DFT results

O₆RuSr₂Zr (I4/m, no. 87) by MACE-MPA-0 (machine-learned potential) => highest zone-centre vibration of the computed cell 720.3 cm⁻¹
Cd₂SSe (P4̄m2, no. 115) by Stillinger-Weber (force field) => highest zone-centre vibration of the computed cell 368.1 cm⁻¹, energy of mixing from CdS and CdSe in the F-43m structure 5.056 meV/atom
Ge₄MgTe₁₂Zn₃ (Pm, no. 6) by PET-OMAD-S (machine-learned potential) => highest zone-centre vibration of the computed cell 257.5 cm⁻¹
Li₃N₄NaNbSc (Pm, no. 6) by PET-OMat-S (machine-learned potential) => highest zone-centre vibration of the computed cell 641.0 cm⁻¹
GaO₃Sc (R3c, no. 161) by MACE-MPA-0+D3(BJ) (machine-learned potential) => highest zone-centre vibration of the computed cell 645.7 cm⁻¹
HfGeSi4N8 (I-4) by MACE-MPA-0 (machine-learned potential) => highest zone-centre vibration of the computed cell 885.4 cm⁻¹
GeSi (Cmc2₁, no. 36) by r2SCAN => highest zone-centre vibration of the computed cell 415.3 cm⁻¹, energy of mixing from Ge and Si in the P63/mmc structure 21.71 meV/atom
Al3InP2As2 (Fmm2) by SevenNet-l3i5 (machine-learned potential) => highest zone-centre vibration of the computed cell 396.5 cm⁻¹, energy of mixing from In2PAs and Al2PAs in the P-4m2 structure 1.224 meV/atom
rock-salt MgS (Fm3̄m, no. 225) by PBEsol => highest zone-centre vibration of the computed cell 306.5 cm⁻¹
Na₂O₄Se (Fddd, no. 70) by PBE => highest zone-centre vibration of the computed cell 834.4 cm⁻¹
Al₂GaInTe₄ (I222, no. 23) by PET-OMAD-S (machine-learned potential) => highest zone-centre vibration of the computed cell 299.5 cm⁻¹
half-Heusler AsCoTi by PBE => highest zone-centre vibration of the computed cell 304.6 cm⁻¹
GeHfO₆Si (P2, no. 3) by MACE-MPA-0 (machine-learned potential) => highest zone-centre vibration of the computed cell 996.9 cm⁻¹
Co₄Cu₇Si (P4̄3m, no. 215) by MACE-MPA-0 (machine-learned potential) => highest zone-centre vibration of the computed cell 276.9 cm⁻¹, energy of mixing from CoSi2 and CoCu2 in the Fm-3m structure -8.982 meV/atom
GeO₃Ti (P4mm, no. 99) by PBE => highest zone-centre vibration of the computed cell 868.9 cm⁻¹
F₈Li₃Na₅ (I4/mmm, no. 139) by SevenNet-0+D3(BJ) (machine-learned potential) => highest zone-centre vibration of the computed cell 394.3 cm⁻¹
O₆Pb₂TiZr (Fm3̄m, no. 225) by PBEsol => highest zone-centre vibration of the computed cell 821.5 cm⁻¹
zinc-blende CSi by GFN1-xTB (tight binding) => highest zone-centre vibration of the computed cell 712.9 cm⁻¹, energy of mixing from C and Si in the Fd-3m structure 27.55 meV/atom
Cd₂Mg₃S₃Se₃Zn (Cm, no. 8) by PBE => highest zone-centre vibration of the computed cell 328.0 cm⁻¹, energy of mixing from MgZnSSe and MgCdSSe in the R3m structure -3.590 meV/atom, hole mass (harmonic mean over directions) 0.415 m_e
Pb4TeS3 (Pm-3m) by PBEsol => highest zone-centre vibration of the computed cell 121.3 cm⁻¹
B₃CDyLaRu₆ (P6̄m2, no. 187) by MACE-MPA-0 (machine-learned potential) => highest zone-centre vibration of the computed cell 621.9 cm⁻¹
MoO₆W (P4mm, no. 99) by RPBE (remark: doubtful: it relaxed to a cell whose proportions differ from the given one's by over 8%) => highest zone-centre vibration of the computed cell 990.6 cm⁻¹
zinc-blende CdS by PBEsol => highest zone-centre vibration of the computed cell 285.3 cm⁻¹
CdFe₃O₄ (Fmmm, no. 69) by PET-OMat-S (machine-learned potential) (remark: not the ground state) => highest zone-centre vibration of the computed cell 596.2 cm⁻¹, energy of mixing from FeO and CdO in the P42/mmc structure -11.08 meV/atom